DFT results

DFT (r2SCAN) run on In2SbN (space group #33) finished: K_0 = 77 GPa